First-principles data

orthorhombic K2CdGeSe3S (Cmm2, No. 35); DFT-r2SCAN; E − E(Cm ordering): 0.369 meV/atom
tetragonal Ta4N5 (I4/m, No. 87), -3% uniaxial strain along [100]; DFT-PBEsol; average volume per atom: 10.8 Å3/atom
In2Ga2ZnCuO8 (Pm), -1% uniaxial strain along [010]; DFT-r2SCAN; net spin moment: 0.07 Bohr magnetons per atom
rhombohedral ordered In0.375Ga0.625As (R3m, No. 160), R3m order with 38% unlike pairs; mBEEF; calculated min. direct gap: 0.161 eV
α-quartz SiO2 (P3221); DFT-r2SCAN; structural energy difference relative to the P41212 form: -6.21 meV/atom
rhombohedral Sb3S4 (R-3m, No. 166); r2SCAN+D3(BJ); electronic DOS in a window of about ±0.2 eV centered on the Fermi energy: 0.365 states/eV per atom
cubic ordered MnRu2Sb0.25As0.75 (Pm-3m, No. 221), -1.5% uniaxial strain along [001]; PET-OMat-S (machine-learned potential); energy difference ΔE with respect to the unstrained lattice: 1.789 meV/atom; uniaxial normal stress (compression negative): -2.741 GPa
wurtzite indium monoantimonide; DFT (LDA); ΔHf: -0.08 eV per atom; vs lab value: InSb (cubic, F-43m): formation enthalpy -30.5 kJ/mol (298 K)